Computed values

MACE-MPA-0 (machine-learned potential) gives InNbCu4 in F-43m, no. 216 a formation energy of 0.1 eV atom⁻¹.
GGA-PBEsol predicts that Al5As4Sb in I-4m2 has a formation energy of -0.4 eV atom⁻¹.
SOGGA predicts that Sn2ScSbS5 in R3m, no. 160 (remark: doubtful: it includes the strain energy of another functional's geometry) has a formation energy of -0.7 eV atom⁻¹.
GGA-PBEsol predicts that MgHg3SeSTe2 in Pm, no. 6 has a formation energy of -0.4 eV atom⁻¹.
r2SCAN+SOC predicts that VNb3C2P2 in P3m1, no. 156 (remark: doubtful: it includes the strain energy of another functional's geometry) has a formation energy of -0.9 eV atom⁻¹.
r²SCAN gives Hf2TiGeO8 in C222, no. 21 a formation energy of -3.1 eV atom⁻¹.
r²SCAN predicts that Hg2SiS4 in I-4, no. 82 has a formation energy of -0.5 eV atom⁻¹.
AM05 predicts that W2MoAl in Ama2, no. 40 has a formation energy of -0.1 eV atom⁻¹.
GGA-PBEsol gives CaAuO2 in C2/m a formation energy of -1.6 eV atom⁻¹.
rSCAN gives RbK2LaBr6 in R3 (remark: doubtful: it includes the strain energy of another functional's geometry) a formation energy of -2.2 eV atom⁻¹.
AM05 predicts that Li3Ti3Ir3SnSi2 in Imm2 has a formation energy of -0.8 eV atom⁻¹.
r²SCAN gives La4NiIn3 in Pmm2, no. 25 a formation energy of -0.5 eV atom⁻¹.
TM gives VZn3 in P6_3/mmc, no. 194 (remark: doubtful: it includes the strain energy of another functional's geometry) a formation energy of 0.0 eV atom⁻¹.
MS1 predicts that AlIn2As3 in P6_322, no. 182 has a formation energy of 0.0 eV atom⁻¹.
HSE gives Sn4As7N in R3, no. 146 a formation energy of 0.2 eV atom⁻¹.
rev-vdW-DF2 predicts that Al5Si in P-62m, no. 189 has a formation energy of 0.1 eV atom⁻¹.
r²SCAN predicts that Rb2K2CdP2 in R-3m, no. 166 has a formation energy of -0.4 eV atom⁻¹.
r²SCAN predicts that GaAl2B2N5 in R3m, no. 160 has a formation energy of -1.0 eV atom⁻¹.
GGA-PBEsol gives LaLuO3 in P-6m2 a formation energy of -3.3 eV atom⁻¹.
SevenNet-l3i5 (machine-learned potential) predicts that KCa2Cd2As3 in R-3m, no. 166 has a formation energy of -0.7 eV atom⁻¹.
r²SCAN gives Ti6Al2InN3 in C2/m a formation energy of -1.2 eV atom⁻¹.
PET-MAD-S 1.6 (machine-learned potential) predicts that CaAu2Si in R-3m has a formation energy of -0.5 eV atom⁻¹.
N12 gives TiTe2 in Pbcn, no. 60 a formation energy of -0.6 eV atom⁻¹. As measured, TiTe2 (P-3m1) has a formation enthalpy of -50.9 kcal/mol.
r2SCAN+SOC gives NaAgF6 in R-3, no. 148 a formation energy of -1.4 eV atom⁻¹.
HSE gives CaZn3Ge in I4mm, no. 107 (remark: doubtful: it includes the strain energy of another functional's geometry) a formation energy of -0.3 eV atom⁻¹.
r²SCAN predicts that NaInH4 in Cmcm, no. 63 has a formation energy of 0.0 eV atom⁻¹.
MS2 predicts that LiZrIrGe in F-43m, no. 216 has a formation energy of -0.8 eV atom⁻¹.
r²SCAN gives BaSr2Pb3Se4S2 in C2 a formation energy of -1.5 eV atom⁻¹.
r2SCAN-L gives YCoAl5 in P4/mmm, no. 123 a formation energy of -0.5 eV atom⁻¹.
HSE gives Ti2Pt2Ni2InAl in P-4m2, no. 115 a formation energy of -0.8 eV atom⁻¹.
r2SCAN+rVV10 predicts that GeBiSe3 in R-3, no. 148 has a formation energy of -0.4 eV atom⁻¹.
HSE gives TiZn in P4/mmm, no. 123 a formation energy of -0.1 eV atom⁻¹.